Cu (111), bare, tetrakis(dimethylamido)hafnium adsorbed on a full inhibitor layer of pyrrole (bound by pyrrole → C4H4N* + ½ H2; 4.0 per nm²), 1.48 nm² cell; transition-state theory on rev-vdW-DF2//r²SCAN+rVV10 (remark: not checked against measurements; with estimated vibrations); Arrhenius E_des for intact molecular desorption at 250 °C 0.63 eV; common logarithm of k_des in s⁻¹ for the molecularly adsorbed species leaving intact at 150 °C 11.5; common logarithm of k_des in s⁻¹ for the molecularly adsorbed species leaving intact at 250 °C 13.0
SiC [#186], 90° 1/3⟨1-100⟩ partial dislocation on the basal plane, 4H polytype, Burgers vector 1/3⟨1-100⟩, line along ⟨11-20⟩, glide plane (0001), core structure: glide set, with the double-period reconstruction, dipole array with cores 19 Å apart; DFT-r2SCAN (remark: not checked against measurements); most acute bond angle at the silicon core 94 deg; widest bond angle at the silicon core 134 deg; lower bound of the signed atomic volume change (Voronoi, vs. bulk) at the silicon core -5.3 %; most positive relative deviation of an atom's Voronoi cell volume from its bulk value at the Si core 14.5 %
Si on C's site near the interface of SiO2 on the polar faces of 4H-SiC, 6.4 Å into the 4H-SiC from interface 1, the Si face, (0001), of 4H-SiC against SiO2, at a site bonded to 4 Si; HISS (remark: one site in one model; shallow levels aren't counted); stable charge state at the VBM of 4H-SiC 1 e; equilibrium defect charge with E_F aligned to the bottom of the conduction band of 4H-SiC 0.00 e
layered hexagonal (held flat) AlN with Yb on 8.33% of the cation sites, stress-free, one quasi-random Al44Yb4N48 cell; r²SCAN+rVV10; effective coordination number of aluminum 4.6; average bond distance of Al to its bonded neighbors 1.954 angstrom; effective coordination number of ytterbium 4.9; average bond distance of Yb to its bonded neighbors 2.173 angstrom; effective coordination number of nitrogen 4.5; average bond distance of N to its bonded neighbors 1.964 angstrom
AlAuLa [#62], r2SCAN structure, axes b < c < a; DFT-r2SCAN; ballistic conductance per unit area across the (001) plane 0.365 ×10¹⁵ S/m²; ballistic conductance per unit area across the (100) plane 0.426 ×10¹⁵ S/m²; ballistic conductance per unit area across the (010) plane 0.433 ×10¹⁵ S/m²; ballistic conductance per unit area across the (110) plane 0.428 ×10¹⁵ S/m²; ballistic conductance per unit area across the (101) plane 0.413 ×10¹⁵ S/m²; ballistic conductance per unit area across the (011) plane 0.412 ×10¹⁵ S/m²
gaseous Fe(CO)2(NO)2, name: dicarbonyldinitrosyliron; ωB97M-V//ωB97X-D3(BJ) (remark: spin-contaminated); proportion of N 2p character in the extra electron's orbital in the optimised anion structure 55 %; proportion of O 2p character in the extra electron's orbital in the optimised anion structure 43 %; root-mean-square radius of the excess electron's orbital at the optimized anion geometry 2.3 angstrom
gaseous RuF3, name: ruthenium trifluoride; B2GP-PLYP-D3(BJ)//ωB97X-D3(BJ) (remark: not checked against measurements; spin-contaminated); vertical electron affinity 2.48 eV
zinc blende GaN with Li on 4.17% of the cation sites and Zr on 8.33% of the cation sites, stress-free, one quasi-random Ga42Zr4Li2N48 cell; r²SCAN+rVV10; unit-cell volume per cation site 23.33 Å³
amorphous In-Ga-Zn oxide (In:Ga:Zn = 3:2:1), Ga atom (neighbours O at 1.83 and 1.83 Å; H at 1.76 Å; nearest metal Zn at 2.81 Å; 1.76 Å from the defect) with the most spin in its sphere at an O vacancy holding one H (charge 0; as H on metal; the missing O was bonded to 2 In and 1 Ga; nearest metals Ga at 1.9 Å, In at 2.0 Å, In at 2.3 Å, Ga at 3.3 Å and Zn at 3.4 Å); DFT-r2SCAN (remark: not checked against measurements; a learned potential made the glass; it may ionize in a larger cell; this method's Ga and In couplings were 30 to 70% too small in two measured radicals; the isotropic part lacks core polarization; this form is never the stable one in HSE06); ⁶⁹Ga isotropic hyperfine coupling constant 3009 MHz; smallest-magnitude principal component of the ⁶⁹Ga HFC tensor 2933 MHz; principal ⁶⁹Ga HFCC (middle in magnitude) 2940 MHz; principal ⁶⁹Ga HFCC (largest in magnitude) 3155 MHz
MoC [#187], 1/3[21̄1̄0](011̄1) slip; PBEsol on r²SCAN geometries (remark: not checked against measurements); unstable stacking energy, atoms relaxed only perpendicular to the fault plane 3072 mJ/m²
wurtzite GaN with Ca on 16.7% of the cation sites and Ti on 16.7% of the cation sites, (0001) film at 0% biaxial strain, one quasi-random Ga32Ca8Ti8N48 cell; DFT-r2SCAN (remark: not checked against measurements); cell parameter a 3.307 angstrom; c lattice parameter 5.259 angstrom
two-atom system of uncharged Cu and Os in free space, lowest electronic state found, relative to the separate atoms; scalar-relativistic MP2 (remark: not checked against measurements; lacks spin-orbit coupling, which matters here); pair interaction energy at an interatomic distance of 1 Å 153.0 eV; pair interaction energy at an interatomic distance of 1.1 Å 93.39 eV; pair interaction energy at an interatomic distance of 1.2 Å 57.24 eV; pair interaction energy at an interatomic distance of 1.3 Å 35.10 eV; pair interaction energy at an interatomic distance of 1.4 Å 21.68 eV; pair interaction energy at an interatomic distance of 1.5 Å 13.67 eV
V-phase AlSc₂Si₂, r2SCAN structure; DFT-PBEsol; a-axis ρ₀λ figure of merit in the constant-mean-free-path approximation 23.1 ×10⁻¹⁶ Ω m²; (ρ₀λ)_c, constant mean free path 20.3 ×10⁻¹⁶ Ω m²; resistivity-mean free path product ρλ in the constant-λ approximation (from the orientationally averaged conductivity) 22.1 ×10⁻¹⁶ Ω m²
Si₀.₅Ge₀.₅(100)-(2×1), with one F on each dimer atom, etch step F2(g) → F (on a further Ge) + F (on its neighbour Ge and a further Ge), with the surface's Ge-Ge parted (the first reaction of F2 near the Si-Ge back bond of (*Ge)(*Si)SiF2; once the site has reacted with 1 F2), at a site where one Si atom starts bonded to F at 1.59, F at 1.59, Si at 2.34, Ge at 2.38 Å, 1.22 nm² cell; r²SCAN+rVV10 (remark: one random arrangement of the alloy; the saddle may be that of another motion); zero-point correction to the activation barrier from the adsorbed state -0.02 eV; ΔZPE‡ (separated reactants → TS) 0.01 eV
bixbyite In₂O₃, Siᵢ defect, with the pure elements as reservoirs; DFT-HSE06 (remark: a lower state may be missing; not checked against measurements); midgap formation energy -4.78 eV; thermodynamically stable charge state at E_F = E_VBM + E_g/2 4 e; defect formation energy of the +4 charge state for E_F at the valence band edge -9.99 eV
gas-phase ligand-exchange reaction SiF₄ + BH₃ → SiHF₃ + BH₂F; PW6B95-D3(BJ)//ωB97X-D3(BJ) (remark: not checked against measurements); enthalpy change of the reaction at 298 K -11.3 kJ/mol
the reaction MoO2Br* → MoO2* + Br* on Si-terminated tetragonal MoSi2(112); rev-vdW-DF2; length of the breaking Mo-Br bond in the transition state 2.94 angstrom; absolute value of the transition-state imaginary frequency, frozen slab 46 cm-1; q_Bader(ads) at the TS -1.92 e; ΔE_ZPE‡ for the forward reaction -0.01 eV
monoclinic (P21/c) HfO2 with Cd on 9.38% of the cation sites and compensating vacancies on 4.69% of the O sites, stress-free, one quasi-random Hf29Cd3O61 cell; DFT-HSE06 (remark: not checked against measurements); shortest edge length of the pseudo-cubic unit cell 5.151 angstrom; intermediate pseudocubic lattice constant 5.178 angstrom; largest pseudocubic lattice parameter 5.319 angstrom
gas-phase dissociative ionization e⁻ + GeH2Et → GeHEt + H⁺ + 2 e⁻; r²SCAN-D4//ωB97X-D3(BJ) (remark: not checked against measurements); thermochemical threshold E_th(0 K) 16.14 eV
the gas-phase reaction SiCl(NH2)3 → SiCl(NH2)2 + NH2; a collision-limit estimate on ωB97M(2)//PBE0-D3(BJ) (remark: not checked against measurements); upper limit of log10 k∞ (k∞ in s⁻¹) at 200 °C -33.2; upper limit of log10 k∞ (k∞ in s⁻¹) at 300 °C -24.1; upper limit of log10 k∞ (k∞ in s⁻¹) at 400 °C -17.7
monoclinic (P21/c) Hf0.5Zr0.5O2 with P on 12.5% of the cation sites and compensating vacancies on 3.12% of the cation sites, stress-free, one quasi-random Zr14Hf13P4O64 cell; DFT-PBEsol (remark: not checked against measurements); shortest edge length of the pseudo-cubic unit cell 5.082 angstrom; intermediate pseudocubic lattice constant 5.113 angstrom; largest pseudocubic lattice parameter 5.318 angstrom
polar o-phase (Pca21) ZrO₂ (101) film with 8 layers of metal ions and vacuum on both sides, polar axis c, 1×2 cell, with 3 × (F⁻ added on the positive face and O replaced by F on the negative face) per 74 Å² cell; r²SCAN+rVV10 (remark: not checked against measurements); ⟨d_bond⟩ in cation layer 1 from the P+ face 2.073 angstrom; ⟨d_bond⟩ in cation layer 2 from the P+ face 2.169 angstrom; ⟨d_bond⟩ in cation layer 3 from the P+ face 2.153 angstrom; ⟨d_bond⟩ in cation layer 4 from the P+ face 2.159 angstrom; ⟨d_bond⟩ in cation layer 5 from the P+ face 2.148 angstrom; ⟨d_bond⟩ in cation layer 6 from the P+ face 2.146 angstrom
amorphous Al₂O₃ surface with an OH density of 7.2 nm⁻², reaction O-H* + Hf(NMe2)4 → O-Hf(NMe2)3* + HNMe2 (Hf(NMe2)4 = tetrakis(dimethylamido)hafnium) at a full inhibitor layer of bis(dimethylamino)dimethylsilane (bound by SiMe2(NMe2)2 + H* → SiC4H12N* + C2H7N; 1.8 per nm²), less one molecule per cell,, 1.11 nm² cell; optB88-vdW//r²SCAN+rVV10 (remark: not checked against measurements; one patch of a glass that a learned potential made; other bonds change too; the slab has a lower form); reaction energy to the adsorbed products, relative to the separated reactants -3.51 eV; overall energy change of reaction from isolated reactants to isolated products -1.80 eV
the gas-phase dissociative electron attachment e⁻ + EtCOOH → CH2C(O)OH⁻ + CH3, parent molecule: propionic acid; r²SCAN-D4//ωB97X-D3(BJ) (remark: not checked against measurements); thermochemical threshold E_th(0 K) 1.70 eV